Calculated properties

r²SCAN gives CaAgSb [P63mc] a share of the other modes' expansion at 300 K that stiffening modes cancel, by r2SCAN of 0.0 %.